r2SCAN+rVV10 run on Sb(0001) on V2C(110) (ζ-Fe2N structure) finished: work of separation (WoS) = 2.57 J m-2, W_adh (upper limit 2 × metal surface energy) = 0.60 J m-2, contact angle = 0 degrees, interface distance d_int = 1.29 Å
r2SCAN+rVV10 run on WO3 (001)–TiAl (101) interface (remark: this method failed its lab check) finished: work of separation (WoS) = 2.37 J m-2, W_adh (upper limit 2 × metal surface energy) = 2.37 J m-2, contact angle = 81 degrees
r2SCAN+rVV10 run on α-SrTa2O6 (100)/cubic MgSe (100) interface finished: work of interfacial separation = 0.79 J m-2, closest atomic contact across the interface = 2.04 Å, interface dipole = -1.17 eV
r2SCAN+rVV10 run on Re(0001) on TiO2(110) (brookite structure) (remark: this method failed a lab check: a work of adhesion's change between two substrates) finished: work of separation (WoS) = 1.37 J m-2, W_adh (upper limit 2 × metal surface energy) = 1.37 J m-2, contact angle = 125 degrees
r2SCAN+rVV10 run on hexagonal NbSe2 (0001)/γ-Ca2GeO4 (101) interface (remark: this method failed a lab check: work of separation) finished: work of interfacial separation = 0.46 J m-2
r2SCAN+rVV10 run on tetragonal Cu2ZnSiTe4 (001)/B1 MgO (100) interface finished: work of interfacial separation = 0.59 J m-2, closest atomic contact across the interface = 2.04 Å, interface dipole = 1.07 eV
r2SCAN+rVV10 run on cubic FeNi3 (100)/B2 TlCl (100) interface (remark: this method failed a lab check: work of separation) finished: work of interfacial separation = 0.69 J m-2
r2SCAN+rVV10 run on cubic La (110)/tetragonal La2O2Te (103) interface (remark: this method failed a lab check: work of separation) finished: work of interfacial separation = 1.18 J m-2
r2SCAN+rVV10 run on P-4m2 AlGaAs2(100) [zincblende (110)] on F-43m BeTe(110) finished: work of separation (WoS) = 1.54 J m-2, minimum atom–atom separation across the interface = 2.22 Å, interface dipole = 0.08 eV
r2SCAN+rVV10 run on cubic RuSi (110)/antiferroelectric PbZrO3 (100) interface finished: work of interfacial separation = 1.34 J m-2, closest atomic contact across the interface = 1.61 Å, interface dipole = 1.21 eV
r2SCAN+rVV10 run on chalcopyrite AgAlTe2 (110)/tetragonal InGaSb2 (112) [zincblende (110)] interface, fit 2 finished: work of separation (WoS) = 0.95 J m-2, minimum atom–atom separation across the interface = 2.67 Å, interface dipole = 0.17 eV
r2SCAN+rVV10 run on cubic ZrN (100)/trigonal SnS2 (0001) interface (remark: this method failed a lab check: work of separation) finished: work of interfacial separation = 1.72 J m-2